At the r2SCAN level, copper nickel tin sulfide (Cu2NiSnS4) (P1, triclinic) shows a mean Bader effective charge Q_B of Cu of 0.56 e, a mean Bader effective charge Q_B of Ni of 0.73 e, a mean Bader effective charge Q_B of Sn of 1.51 e and a mean Bader effective charge Q_B of S of -0.84 e.
According to r2SCAN, La2MnCu3Ge4 (P-4m2, tetragonal) has a mean Bader effective charge Q_B of La of 1.54 e, a mean Bader effective charge Q_B of Mn of 0.52 e, a mean Bader effective charge Q_B of Cu of -0.28 e and a mean Bader effective charge Q_B of Ge of -0.69 e.
At the r2SCAN level, Au4InAl (C2/m, monoclinic) shows a mean Bader effective charge Q_B of Au of -0.68 e, a mean Bader effective charge Q_B of In of 0.89 e and a mean Bader effective charge Q_B of Al of 1.82 e.
At the r2SCAN level, YMgPd4 (F-43m) shows a mean Bader effective charge Q_B of Y of 1.73 e, a mean Bader effective charge Q_B of Mg of 1.50 e and a mean Bader effective charge Q_B of Pd of -0.81 e.
According to r2SCAN, Sr2Ru2P2N (C2/m, monoclinic) has a mean Bader effective charge Q_B of Sr of 1.40 e, a mean Bader effective charge Q_B of Ru of 0.09 e, a mean Bader effective charge Q_B of P of -0.85 e and a mean Bader effective charge Q_B of N of -1.30 e.
According to r2SCAN, BaAg2O4 (I4_1/a, tetragonal) has a mean Bader effective charge Q_B of Ag of 1.15 e, a mean Bader effective charge Q_B of Ba of 1.63 e and a mean Bader effective charge Q_B of O of -0.98 e.
According to r2SCAN+rVV10, MnSbSe4 (C2/m, monoclinic) has a mean Bader effective charge Q_B of Mn of 1.14 e, a mean Bader effective charge Q_B of Sb of 1.13 e and a mean Bader effective charge Q_B of Se of -0.57 e.
At the r2SCAN level, Ba2V2TeO10 (Pbca) shows a mean Bader effective charge Q_B of Ba of 1.69 e, a mean Bader effective charge Q_B of V of 2.30 e, a mean Bader effective charge Q_B of Te of 3.44 e and a mean Bader effective charge Q_B of O of -1.14 e.
At the r2SCAN+U level, Bi4Cu3V2O14 (P-1) shows a mean Bader effective charge Q_B of Bi of 2.00 e, a mean Bader effective charge Q_B of Cu of 1.20 e, a mean Bader effective charge Q_B of V of 2.26 e and a mean Bader effective charge Q_B of O of -1.15 e.
According to r2SCAN+rVV10, LaSn2Se4 (Cmcm) has a mean Bader effective charge Q_B of La of 1.82 e, a mean Bader effective charge Q_B of Sn of 1.06 e and a mean Bader effective charge Q_B of Se of -0.99 e.
At the r2SCAN level, Ti2SbP (R3m, rhombohedral) shows a mean Bader effective charge Q_B of Ti of 1.38 e, a mean Bader effective charge Q_B of Sb of -1.03 e and a mean Bader effective charge Q_B of P of -1.74 e.
According to r2SCAN, Ca2YW2O8(AsO4) (I4_1/a, tetragonal) has a mean Bader effective charge Q_B of Ca of 1.67 e, a mean Bader effective charge Q_B of Y of 2.33 e, a mean Bader effective charge Q_B of W of 3.03 e, a mean Bader effective charge Q_B of As of 2.83 e and a mean Bader effective charge Q_B of O of -1.21 e.